crystal; space group; functional; average second-order on-site IFC of W atoms [N/m]; average second-order on-site IFC of Mo atoms [N/m]; average second-order on-site IFC of Se atoms [N/m]; average second-order on-site IFC of S atoms [N/m]
W3MoSe6S2; P3m1; r2SCAN+rVV10; 385; 366; 206; 209